Calculated properties

| formula | space group | system | method | result |
|---|---|---|---|---|
| sodium hydrosulfide | I4/m | (001) biaxial strain, ε = +2.4% | GW (G0W0@r2SCAN) | calculated lowest direct bandgap 5.066 eV |
| ordered AlP0.625Sb0.375 | Pm | - | PBEsol+D3 | calculated lowest direct bandgap 0.338 eV |
| AlBNP | Pmc2_1 | - | PBEsol0 | calculated lowest direct bandgap 2.547 eV |
| potassium metaarsenate | R-3 | - | HSE06 hybrid DFT | calculated lowest direct bandgap 5.380 eV; hole effective mass (harmonic mean over directions) 3.501 m_0 |